DFT results

* tetragonal Al5N3Sb2 (No. 139): SOGGA (remark: doubtful: it relaxed to a cell whose proportions differ from the given one's by over 8%) mean atomic volume 15 Å³/atom